Compound & Space group & Case & Functional & Remark & Result & measured \\
\hline
yttrium substituting for aluminum near the interface of amorphous Al2O3 on amorphous In3GaZn2O8 & - & distance to interface 1 = 0.5 Å, in a-In3GaZn2O8, O coordination number 5 & r2SCAN & one site in one model; shallow levels aren't counted & stable charge state across the a-In3GaZn2O8 band gap 0.00 e & - \\
single Rh atom on bicrystalline freestanding monolayer h-BN, 21.8° tilt boundary, 5-7 ring structure with N-N bonds & - & - & rev-vdW-DF2 on r2SCAN+rVV10 geometries & the same calculation in r2SCAN+rVV10 missed its lab check & binding strength at the deepest site, measured from the isolated atom (positive if bound) 2.07 eV; energy of the lowest-energy site referenced to the adatom on the pristine sheet -0.74 eV & - \\
reaction AlH(CH3)2Br* + TiBr3* → Al(CH3)2Br* + TiHBr3* on the Al-terminated Al3Ti(110) surface & - & - & rev-vdW-DF2 & this method missed its lab check; the program warned about an electronic state; the path may rise further; only an estimate, as no saddle converged; further bonds break past the saddle & E_act vs. separately adsorbed reactants 0.63 eV & - \\
gaseous Hf(NCO)3 & - & name: tris(isocyanato)hafnium & ωB97X-D3(BJ) & - & charge on the Hf atom from Hirshfeld population analysis (HPA) 0.84 e; Hirshfeld charge on each isocyanato ligand -0.28 e; integrated spin density on the Hf atom (Hirshfeld partitioning) 0.94; Hirshfeld spin population on each isocyanato ligand 0.02 & - \\
wurtzite zinc monoxide & - & Cu–vacancy defect pair (Cu_Zn–Vac_O), charge -1, atom: Zn with 3 O at 2.01 to 2.02 Å and 1 Cu at 2.52 Å, 1.7 Å from the defect & r2SCAN ΔSCF & such values missed their lab check, which had only other elements & Zn 2p core-level binding energy shift from the defect-free crystal -0.17 eV; initial-state term of ΔE_B(Zn 2p) (defective minus perfect crystal) 0.46 eV; ΔE_B(Zn 2p) due to final-state effects (vs. the pristine host) -0.63 eV & - \\
HfN & Fm-3m & (100) surface, 15.8 Å slab, relaxed in the 1×1 cell, cut between atomic planes 2.26 Å apart, with Hf and N outermost on both sides & r2SCAN & - & WF 2.1 eV & HfN (Fm-3m): work function 3.7 eV \\
CsCl-type NiAl(110) / CsCl-type IrAl(110) junction & - & stacking listed from the bottom, up to 2.3% strain, close-packed rows aligned & RPBE & the same calculation in r2SCAN missed its lab check; an idealized interface & IrAl-on-NiAl work of adhesion 3.12 J/m2 & - \\
isolated neutral Ar–Tc atom pair & - & zero of energy at infinitely separated atoms, lowest electronic state obtained & scalar-relativistic Hartree-Fock & not checked against measurements & interaction energy at a separation of 0.6 Å 816.6 eV; interaction energy at a separation of 0.7 Å 501.0 eV; interaction energy at a separation of 0.8 Å 312.9 eV; interaction energy at a separation of 0.9 Å 194.4 eV; interaction energy at a separation of 1 Å 124.7 eV; interaction energy at a separation of 1.1 Å 82.80 eV & - \\